First-principles data

r²SCAN with HSE06 band edges gives La on Ca's site in Ca4Al6O13 (I-43m) (remark: further charges may be stable) a number of unpaired electrons in the +1 charge state of 0.00 and a number of unpaired electrons in the 0 charge state of 1.
r²SCAN with HSE06 band edges gives F on O's site in RbNdMo2O8 (Pbcn) (site 8d at 0.23 0.41 0.68) a number of unpaired electrons in the +1 charge state of 0.00, a number of unpaired electrons in the 0 charge state of 1 and a number of unpaired electrons in the -1 charge state of 0.00.
r²SCAN with HSE06 band edges predicts that a substitutional manganese impurity at the lithium site in lithium orthoniobate (No. 13) (Wyckoff 2f, x = 0.5, y = 0.87, z = 0.25) (remark: further charges may be stable) has a number of unpaired electrons in the +3 charge state of 3, a number of unpaired electrons in the +2 charge state of 4 and a number of unpaired electrons in the +1 charge state of 5.
r²SCAN with HSE06 band edges predicts that a substitutional chlorine impurity at the oxygen site in brannerite-type zinc metavanadate (site multiplicity 4, Wyckoff letter i, coordinates 0.35, 0, 0.89) has a number of unpaired electrons in the +1 charge state of 0.00 and a number of unpaired electrons in the 0 charge state of 1.